pristine (001) facet of C54-type TiSi₂, C atom (bonded to 2 H, N and C; one of 6 alike) of intact adsorbed Ta(NtBu)(NEt2)3, coverage 0.64 per nm² by r2SCAN ΔSCF on r2SCAN+rVV10 geometries (remark: its lab check passed, but had no case like this; the thin slab distorts; the surface is metastable, as it has a lower form; partly dissociated, with a bond stretched by over 18%; at best metastable, as a reacted form is lower; a bond of the surface opens) → core-level C 1s binding energy (from the Fermi level, calibrated to one measured line) 285.61 eV
adsorbate-free W (110) facet, C atom (in CF; bonded to F, and to 4 W of the surface) of reacted CF2 (split into CF (on W) and F (on W)), coverage 0.88 per nm² by RPBE ΔSCF on r2SCAN+rVV10 geometries (remark: its lab check passed, but had no case like this; other products may be lower) → core-level C 1s binding energy (from the Fermi level, calibrated to one measured line) 284.59 eV
clean β-Si₃N₄(0001) surface, C atom (in C5H5Mg; bonded to H, 2 C and Mg; one of 2 alike) of reacted MgCp2 (split into C5H5Mg (on N and Si) and C5H5 (on Si)), coverage 0.67 per nm² by r2SCAN ΔSCF on r2SCAN+rVV10 geometries (remark: its lab check passed, but had no case like this; the surface is metastable, as it has a lower form; other products may be lower) → core-level C 1s binding energy (from the vacuum level of the adsorbate-free surface, calibrated to one measured line) 290.20 eV
bare hexagonal La2O3(0001), C atom (bonded to O and 2 C) of intact adsorbed hexafluoroacetylacetone (enol), coverage 0.83 per nm² by r2SCAN ΔSCF on r2SCAN+rVV10 geometries (remark: its lab check passed, but had no case like this; a little less sure, as it converged slowly) → core-level C 1s binding energy (from the vacuum level of the adsorbate-free surface, calibrated to one measured line) 291.58 eV
adsorbate-free Cu (111) facet, C atom (bonded to 2 H and 2 C; one of 2 alike) of intact adsorbed 3-hexyne, coverage 0.67 per nm² by PBEsol ΔSCF on r2SCAN+rVV10 geometries (remark: its lab check passed, but had no case like this) → core-level C 1s binding energy (from the Fermi level, calibrated to one measured line) 284.64 eV
bare GaAs(110), C atom (bonded to H, 2 C and Co; one of 5 alike) of intact adsorbed CoCp(CO)2, coverage 0.74 per nm² by PBEsol ΔSCF on r2SCAN+rVV10 geometries (remark: its lab check passed, but had no case like this; less sure, as electrons probably drifted into a level that the hole pulls down) → core-level C 1s binding energy (from the vacuum level of the adsorbate-free surface, calibrated to one measured line) 290.64 eV
OH-terminated m-ZrO₂(-111) (4.5 bridging OH nm⁻²), C atom (in C6H16HfN2; bonded to 3 H and N; one of 2 alike) of the adsorbed product of the step O-H* + O-Hf(NEtMe)3* → (O)2Hf(NEtMe)2* + HNEtMe (earlier: Hf(NEtMe)4 binds at O-H and loses NEtMe as HNEtMe), coverage 0.75 per nm² by HSE06 ΔSCF on r2SCAN+rVV10 geometries (remark: its lab check passed, but had no case like this; the product may have lower forms) → core-level C 1s binding energy (from the vacuum level of the adsorbate-free surface, calibrated to one measured line) 289.99 eV
amorphous InGaZnO4 with 6.9 OH per nm², C atom (bonded to 3 H and N; one of 6 alike) of intact adsorbed In(NMe2)3, coverage 0.86 per nm² by r2SCAN ΔSCF on r2SCAN+rVV10 geometries (remark: its lab check passed, but had no case like this; one small patch, and a learned potential made the glass; the surface is metastable, as it has a lower form) → core-level C 1s binding energy (from the vacuum level of the adsorbate-free surface, calibrated to one measured line) 290.65 eV
adsorbate-free Ni (111) facet, C atom (in C6H5CoO; bonded to O and Co, and to 3 Ni of the surface) of the adsorbed product of the step CoCp(CO)2 → Co(C5H5)(CO)* + CO*, coverage 1.20 per nm² by r2SCAN ΔSCF on r2SCAN+rVV10 geometries (remark: its lab check passed, but had no case like this; the product may have lower forms) → core-level C 1s binding energy (from the Fermi level, calibrated to one measured line) 285.20 eV
adsorbate-free Co (0001) facet, C atom (bonded to H and 2 N; C-N 1.33 to 1.35 Å) of intact adsorbed 1,2,4-triazole, coverage 1.19 per nm² by RPBE ΔSCF on r2SCAN+rVV10 geometries (remark: its lab check passed, but had no case like this) → core-level C 1s binding energy (from the Fermi level, calibrated to one measured line) 285.72 eV
hydroxylated α-Al₂O₃(0001) (5.1 terminal OH/nm², 5.1 bridging OH/nm²), C atom (in C2H8N, which has no bond to the surface; bonded to 3 H and N; one of 2 alike) of reacted HNMe2 (turned into C2H8N (with H from the slab, with no bond to the surface)), coverage 0.73 per nm² by PBEsol ΔSCF on r2SCAN+rVV10 geometries (remark: other products may be lower) → core-level C 1s binding energy (from the vacuum level of the adsorbate-free surface, calibrated to one measured line) 292.42 eV
clean Si₀.₅Ge₀.₅(100)-p(2×2) with buckled dimers, C atom (in C9H17HfN2; bonded to H, 2 C and Hf; one of 5 alike) of reacted HfCp(NMe2)3 (split into C9H17HfN2 (on Ge) and C2H6N (on Si)), coverage 0.82 per nm² by r2SCAN ΔSCF on r2SCAN+rVV10 geometries (remark: its lab check passed, but had no case like this; one random arrangement of the alloy; other products may be lower) → core-level C 1s binding energy (from the vacuum level of the adsorbate-free surface, calibrated to one measured line) 289.82 eV
adsorbate-free Al (111) facet, C atom (in C8H13Pt; bonded to 3 H and Pt; one of 2 alike) of the adsorbed product of the step Pt(MeCp)Me3 → Pt(MeCp)Me2* + Me*, coverage 0.91 per nm² by RPBE ΔSCF on r2SCAN+rVV10 geometries (remark: its lab check passed, but had no case like this; the product may have lower forms) → core-level C 1s binding energy (from the Fermi level, calibrated to one measured line) 283.88 eV
adsorbate-free Pt (111) facet, C atom (bonded to 3 H and C) of intact adsorbed EtOH, coverage 0.94 per nm² by PBEsol ΔSCF on r2SCAN+rVV10 geometries → core-level C 1s binding energy (from the Fermi level, calibrated to one measured line) 283.99 eV
Si(100)-(2×1):H,OH with one of each on every dimer and all OH along the same edge of the row, C atom (in a molecule with no bond to the surface; bonded to 3 H and C) of intact adsorbed SiMe3(OEt), coverage 0.85 per nm² by PBEsol ΔSCF on r2SCAN+rVV10 geometries (remark: its lab check passed, but had no case like this; the surface is metastable, as it has a lower form) → core-level C 1s binding energy (from the vacuum level of the adsorbate-free surface, calibrated to one measured line) 290.21 eV
TaN(100) (cubic, clean, distorted), C atom (bonded to 3 H and N; one of 4 alike) of intact adsorbed W(NtBu)2(NMe2)2, coverage 0.65 per nm² by r2SCAN ΔSCF on r2SCAN+rVV10 geometries (remark: its lab check passed, but had no case like this; the thin slab distorts; the surface is metastable, as it has a lower form; the slab is probably too thin, so it may be 0.4 eV off; at best metastable, as a reacted form is lower; a bond of the surface opens) → core-level C 1s binding energy (from the Fermi level, calibrated to one measured line) 286.05 eV
dried amorphous SiO₂ surface with strained, exposed Si and a free OH density of 1.4 nm⁻², C atom (bonded to 2 H, N and C; one of 4 alike) of intact adsorbed Zr(NEtMe)4, coverage 0.69 per nm² by r2SCAN ΔSCF on r2SCAN+rVV10 geometries (remark: its lab check passed, but had no case like this; one small patch, and a learned potential made the glass; the surface is metastable, as it has a lower form; at best metastable, as a reacted form is lower) → core-level C 1s binding energy (from the vacuum level of the adsorbate-free surface, calibrated to one measured line) 291.18 eV
bare TiO₂ anatase (101) surface, C atom (bonded to 3 H and C; one of 4 alike) of intact adsorbed SiH3(NiPr2), coverage 0.86 per nm² by HSE06 ΔSCF on r2SCAN+rVV10 geometries (remark: its lab check passed, but had no case like this) → core-level C 1s binding energy (from the vacuum level of the adsorbate-free surface, calibrated to one measured line) 290.14 eV
bare Pd(111), C atom (bonded to 3 H and N; one of 4 alike) of intact adsorbed SiMe2(NMe2)2, coverage 0.95 per nm² by PBEsol ΔSCF on r2SCAN+rVV10 geometries (remark: its lab check passed, but had no case like this) → core-level C 1s binding energy (from the Fermi level, calibrated to one measured line) 285.31 eV
Mo(110)-(2×1) with 0.5 ML of O in threefold hollow sites, C atom (in C4H10O3P; bonded to 2 H and 2 C; one of 2 alike) of reacted BuPO3H2 (split into C4H10O3P (on Mo) and H (on O)), coverage 0.55 per nm² by RPBE ΔSCF on r2SCAN+rVV10 geometries (remark: its lab check passed, but had no case like this; other products may be lower) → core-level C 1s binding energy (from the Fermi level, calibrated to one measured line) 285.25 eV
Ir(111) slab with a p(2×2) array of O adatoms in threefold fcc positions (¼ monolayer), C atom (bonded to H, 2 C and Ir; C-C 1.43 to 1.51 Å, C-Ir 2.18 Å; one of 4 alike) of intact adsorbed (1,3-cyclohexadiene)(methylcyclopentadienyl)iridium, coverage 0.98 per nm² by PBEsol ΔSCF on r2SCAN+rVV10 geometries (remark: its lab check passed, but had no case like this; partly dissociated, with a bond stretched by over 18%; a bond of the surface opens) → core-level C 1s binding energy (from the Fermi level, calibrated to one measured line) 284.23 eV
bare MgO(100), C atom (bonded to 3 H and N; one of 4 alike) of intact adsorbed W(NtBu)2(NMe2)2, coverage 0.57 per nm² by PBEsol ΔSCF on r2SCAN+rVV10 geometries (remark: its lab check passed, but had no case like this) → core-level C 1s binding energy (from the vacuum level of the adsorbate-free surface, calibrated to one measured line) 289.75 eV
bare GaN(10-10), C atom (bonded to 3 H, and to Ga of the surface) of intact adsorbed AlMe3, coverage 1.01 per nm² by HSE06 ΔSCF on r2SCAN+rVV10 geometries (remark: its lab check passed, but had no case like this; partly dissociated, with a bond stretched by over 18%; at best metastable, as a reacted form is lower) → core-level C 1s binding energy (from the vacuum level of the adsorbate-free surface, calibrated to one measured line) 289.24 eV
H-terminated Ge(100)-(2×1) (one H per dimer atom), C atom (in C4H10AlO; bonded to H, O and 2 C) of the adsorbed product of the step Ge-H* + AlMe2(OiPr) → Ge-AlMe(OiPr)* + CH4, coverage 0.78 per nm² by HSE06 ΔSCF on r2SCAN+rVV10 geometries (remark: its lab check passed, but had no case like this; the product may have lower forms) → core-level C 1s binding energy (from the vacuum level of the adsorbate-free surface, calibrated to one measured line) 290.87 eV
clean β-Ga₂O₃(010) surface, C atom (bonded to O and 2 C) of intact adsorbed acetylacetone (enol), coverage 0.73 per nm² by r2SCAN ΔSCF on r2SCAN+rVV10 geometries (remark: its lab check passed, but had no case like this; the surface is metastable, as it has a lower form; at best metastable, as a reacted form is lower; a bond of the surface opens; less sure, as electrons probably drifted into a level that the hole pulls down) → core-level C 1s binding energy (from the vacuum level of the adsorbate-free surface, calibrated to one measured line) 292.84 eV
pristine TiN(100), C atom (in C3H7O; bonded to H, O and 2 C) of the adsorbed product of the step Ti(OiPr)4 → Ti(OiPr)3* + OiPr*, coverage 0.86 per nm² by r2SCAN ΔSCF on r2SCAN+rVV10 geometries (remark: its lab check passed, but had no case like this; not fully relaxed in its magnetic state; the product may have lower forms; the hole is probably overscreened in this small cell) → core-level C 1s binding energy (from the Fermi level, calibrated to one measured line) 287.51 eV
hydroxylated wurtzite ZnO(0001) surface with 5.6 OH per nm² in bridge sites, C atom (in C4H9O; bonded to O and 3 C) of the adsorbed product of the step OH* + tBuOH → OtBu* + H2O, coverage 0.92 per nm² by PBEsol ΔSCF on r2SCAN+rVV10 geometries (remark: the slab has an unscreened polarization field; the slab's own field lowers the top's lines by roughly 0.2 eV against the substrate's; the product may have lower forms) → core-level C 1s binding energy (from the vacuum level of the adsorbate-free surface, calibrated to one measured line) 290.02 eV
clean 4H-SiC (11-20), C atom (bonded to H and 2 C, and to Si of the surface) of intact adsorbed pyridine, coverage 0.93 per nm² by PBEsol ΔSCF on r2SCAN+rVV10 geometries → core-level C 1s binding energy (from the vacuum level of the adsorbate-free surface, calibrated to one measured line) 289.34 eV, core-level C 1s binding-energy shift (relative to the substrate's own line) 1.24 eV
bare Ti(0001), C atom (in C5HF4O2; bonded to H and 2 C, and to 2 Ti of the surface) of reacted hexafluoroacetylacetone (enol) (split into C5HF4O2 (on Ti), 2 × F (on Ti) and H (on Ti)), coverage 0.84 per nm² by PBEsol ΔSCF on r2SCAN+rVV10 geometries (remark: its lab check passed, but had no case like this; other products may be lower) → core-level C 1s binding energy (from the Fermi level, calibrated to one measured line) 284.78 eV
adsorbate-free Ta (110) facet, C atom (in C6H18N3Si; bonded to 3 H and N; 5.1 Å above the adsorbate-free surface's top heavy atom; one of 5 alike) of reacted SiH(NMe2)3 (split into C6H18N3Si (on Ta) and H (on Ta)), coverage 0.81 per nm² by r2SCAN ΔSCF on r2SCAN+rVV10 geometries (remark: its lab check passed, but had no case like this; other products may be lower; the hole is probably overscreened in this small cell; a charge-transfer final state, so the main line may lie higher) → core-level C 1s binding energy (from the Fermi level, calibrated to one measured line) 286.27 eV
bare monoclinic HfO2(001), C atom (bonded to 3 H and N; one of 6 alike) of intact adsorbed HfCp(NMe2)3, coverage 0.95 per nm² by r2SCAN ΔSCF on r2SCAN+rVV10 geometries (remark: its lab check passed, but had no case like this; the surface is metastable, as it has a lower form; partly dissociated, with a bond stretched by over 18%; a bond of the surface opens) → core-level C 1s binding energy (from the vacuum level of the adsorbate-free surface, calibrated to one measured line) 290.50 eV
clean diamond C(100)(2×1), symmetric-dimer reconstruction, surface C atom (bonded to 3 C, and to O of the adsorbate; 0.1 Å above the adsorbate-free surface's top heavy atom) beside intact adsorbed acetylacetone (enol), coverage 0.99 per nm² by HSE06 ΔSCF on r2SCAN+rVV10 geometries (remark: at best metastable, as a reacted form is lower) → core-level C 1s binding energy (from the vacuum level of the adsorbate-free surface, calibrated to one measured line) 291.95 eV, core-level C 1s binding-energy shift (relative to the substrate's own line) 0.95 eV